DFT results

compound	system	functional	remark	result
Cu2O(100) with 5.6 bridging OH per nm² (a model of copper's native oxide), carrying the product of O-H* + MoO2(acac)2 → O-MoO2(acac)* + Hacac	reaction MoO2(acac)* + H2 → MoHO(OH)(acac)*, 1.43 nm² cell, gas at 10 Pa	transition-state theory on HSE06-D3(BJ)//r2SCAN+rVV10	not checked against measurements; the precursor's own reaction is doubtful; the product can fall back, so it assumes a further step that takes 1 s; with estimated vibrations	log10 of the site-normalised net rate (s⁻¹) at 150 °C, parallel reactions not considered -15.2; log10 of the site-normalised net rate (s⁻¹) at 250 °C, parallel reactions not considered -14.4; log10 of the site-normalised net rate (s⁻¹) at 350 °C, parallel reactions not considered -13.9; log10 of the site-normalised net rate (s⁻¹) at 450 °C, parallel reactions not considered -13.6
amorphous SiO2 with 4.1 OH per nm², carrying the product of O-H* + Ru(cymene)(chd) → O-Ru(cymene)(chd·H)*	reaction Ru(cymene)(chd·H)* + H2 → Ru(chd·H)(H2)* + cymene (with further changes of bonds), 1.45 nm² cell	r2SCAN+rVV10	one patch of a glass that a learned potential made; other bonds change too; the precursor's own reaction is doubtful; the slab has a lower form	length of the new Ru-H bond in the product 1.74 Å
Si(100)-(2×1) with Cl-Si-Si-Cl surface dimers (one Cl per dimer atom)	methoxo(methyl)bis(methylcyclopentadienyl)hafnium adsorbed, A = 1.18 nm² per cell	transition-state theory on r2SCAN+rVV10	not checked against measurements	log10(k_des/s⁻¹) for molecular desorption at 150 °C 12.3
a-Si3N4 with 4.3 NH2/nm² and 4.3 NH/nm²	reaction Ru(acac)2(CO)2 → Ru(acac)2(CO)* + CO (Ru(acac)2(CO)2 = bis(acetylacetonato)dicarbonylruthenium), A = 2.33 nm² per cell	ωB97M-V//r2SCAN+rVV10	r2SCAN+rVV10 missed its lab check on barriers; its edge-sharing tetrahedra may be unusually reactive; one patch of a glass that a learned potential made; the saddle may be that of another motion; the slab has a lower form	ETS − EIS, with the adsorbed state as initial state (IS) 1.57 eV; TS energy relative to separated reactants 0.39 eV
amorphous HfO2 with 6.7 OH per nm²	tetrakis(dimethylamido)hafnium adsorbed on a full inhibitor layer of butyltrihydroxysilane (bound by Si(nBu)(OH)3 + OH* → SiC4H11O3* + H2O; 4.2 per nm²), less one molecule per cell,, 1.19 nm² cell	transition-state theory on ωB97M-V//r2SCAN+rVV10	not checked against measurements; one patch of a glass that a learned potential made; the reference layer relaxed to a lower form; with estimated vibrations	Arrhenius activation energy Ea,des for desorption of the intact molecule, T = 250 °C 0.94 eV; log10(k_des/s⁻¹) for molecular desorption at 150 °C 7.9; log10(k_des/s⁻¹) for molecular desorption at 250 °C 10.1; log10(k_des/s⁻¹) for molecular desorption at 350 °C 11.5
clean Ru(10-10) surface	HfCl4 adsorbed on a full inhibitor layer of (dimethylamino)trimethylsilane (bound by SiMe3(NMe2) → SiC5H14N* + ½ H2; 2.2 per nm²), less one molecule per cell,, A = 0.92 nm² per cell	r2SCAN+rVV10	r2SCAN+rVV10's magnetism here may be an artefact	shortest distance from the molecule's Hf to the surface's Ru 2.78 Å; height of the precursor Hf atom above the topmost heavy atom of the undisturbed layer -3.0 Å; Q_Bader(adsorbate) -0.37 e
bare W(110)	reaction [C5H14NSi]* + Si(OH)(OtBu)3 → OH* + [C5H14NSi]Si(OtBu)3* (Si(OH)(OtBu)3 = tris(tert-butoxy)(hydroxy)silane) at a full inhibitor layer of (dimethylamino)trimethylsilane (bound by SiMe3(NMe2) → SiC5H14N* + ½ H2; 2.0 per nm²), 1.48 nm² cell, gas at 10 Pa	transition-state theory on r2SCAN+rVV10	not checked against measurements; from a constrained structure, not a true saddle; the final products' energy is unknown; with estimated vibrations	log10 of the site-normalised net rate (s⁻¹) at 150 °C, parallel reactions not considered -47.8; log10 of the site-normalised net rate (s⁻¹) at 250 °C, parallel reactions not considered -39.5; log10 of the site-normalised net rate (s⁻¹) at 350 °C, parallel reactions not considered -33.8
bare Cu(111)	reaction C6H9* + H2O → BuCCH + OH* at a full inhibitor layer of 1-hexyne (bound by BuCCH → C6H9* + ½ H2; 6.1 per nm²), 1.48 nm² cell, gas at 10 Pa	transition-state theory on optB88-vdW//r2SCAN+rVV10	r2SCAN+rVV10 missed its lab check on layers' densities and losses	decadic logarithm of the reverse reaction rate constant, k in s⁻¹, at 250 °C 8.3; log10 of the reaction probability per surface collision at 250 °C -12.9
bare Ir(111)	bis(ethylcyclopentadienyl)ruthenium adsorbed on a full inhibitor layer of (dimethylamino)trimethylsilane (bound by SiMe3(NMe2) → SiC5H14N* + ½ H2; 1.9 per nm²), 1.59 nm² cell	rev-vdW-DF2//r2SCAN+rVV10	not checked against measurements	adsorption energy of the intact molecule, negative when bound -0.75 eV
amorphous TiO2 with 4.1 OH/nm² after O-H* + Mo(cht)(CO)3 → O-Mo(CO)3(cht·H)*	reaction Mo(CO)3(cht·H)* + H2 → MoH(CO)3(cht·H)* + H* (with that H on an atom that held the fragment), A = 1.46 nm² per cell	r2SCAN+rVV10	not checked against measurements; a higher saddle may lie on the way; one patch of a glass that a learned potential made	ETS − EIS, with the adsorbed state as initial state (IS) 1.12 eV; TS energy relative to separated reactants 0.99 eV
amorphous Al2O3 with 7.2 OH per nm²	reaction O-H* + WOCl4 → O-WOCl3* + HCl at a full inhibitor layer of (dimethylamino)trimethylsilane (bound by SiMe3(NMe2) + H* → SiC3H9* + C2H7N; 2.7 per nm²), 1.11 nm² cell, gas at 10 Pa	transition-state theory on optB88-vdW//r2SCAN+rVV10	not checked against measurements; one patch of a glass that a learned potential made; the slab has a lower form; with estimated vibrations	log10 of the site-normalised net rate (s⁻¹) at 250 °C, parallel reactions not considered -4.8; log10 of the site-normalised net rate (s⁻¹) at 400 °C, parallel reactions not considered -3.9; log10 of the site-normalised net rate (s⁻¹) at 550 °C, parallel reactions not considered -3.4
Si0.5Ge0.5(100)(2×1) at 1 ML H coverage (one H on each dimer atom)	reaction MoOCl4 → MoCl4* + O*, A = 1.22 nm² per cell	r2SCAN+rVV10	not checked against measurements; one random arrangement of the alloy; other bonds change too	reaction energy from the separated reactants to the adsorbed products, with the surface annealed -1.55 eV
clean (110) surface of NiAl	reaction Hf(OtBu)4 → Hf(OtBu)3* + OtBu* (Hf(OtBu)4 = tetrakis(tert-butoxo)hafnium), surface cell area 0.92 nm², p = 10 Pa	transition-state theory on rev-vdW-DF2//r2SCAN+rVV10	this method missed its lab check on sticking probabilities; crowded by its periodic images; the saddle may be that of another motion; with estimated vibrations	log10 of the rate constant from the adsorbed state in s⁻¹ at 250 °C 1.2
bare Mo(110)	MoCl5 adsorbed on a full inhibitor layer of (dimethylamino)dimethyl(3,3,3-trifluoropropyl)silane (bound by SiMe2(C2H4CF3)(NMe2) → SiC7H15NF3* + ½ H2; 2.0 per nm²), 1.54 nm² cell	transition-state theory on optB88-vdW//r2SCAN+rVV10	not checked against measurements; the adsorbed precursor is ionized, so this holds only at about one per cell; with estimated vibrations	Arrhenius activation energy Ea,des for desorption of the intact molecule, T = 400 °C 1.85 eV; log10(k_des/s⁻¹) for molecular desorption at 250 °C -1.1; log10(k_des/s⁻¹) for molecular desorption at 400 °C 3.0; log10(k_des/s⁻¹) for molecular desorption at 550 °C 5.5
amorphous MoO3, OH coverage 4.1 nm⁻² (native MoOx model)	dicarbonyl(methylcyclopentadienyl)(nitrosyl)molybdenum adsorbed, A = 1.46 nm² per cell	HSE06-D3(BJ)//r2SCAN+rVV10	not checked against measurements; one patch of a glass that a learned potential made	adsorption energy of the intact molecule, negative when bound -1.06 eV
bare C54-TiSi2(001)	reaction [C2H5O]* + Hf(NMe2)4 → NMe2* + [C2H5O]Hf(NMe2)3 (Hf(NMe2)4 = tetrakis(dimethylamido)hafnium) at a full inhibitor layer of ethanol (bound by EtOH → C2H5O* + H*; 5.1 per nm²), 1.57 nm² cell	r2SCAN+rVV10	not checked against measurements; a surface atom is drawn up, over an unknown barrier; the slab has a lower form	E(separated products) − E(separated reactants) 0.13 eV